At the DFT-r2SCAN level, an Ir dopant on a Sr site (Ir_{Sr}) in tetragonal strontium hafnate [I4/mcm, no. 140] (on 1 of 6 sublattice sites) shows a net spin magnetisation per cell of 3.001 μ_B and a maximum local spin moment of 2.430 μ_B.
According to DFT-PBEsol, InSc2YN4 [C2/m, no. 12] has a cell volume per atom of 12.3 A^3/atom.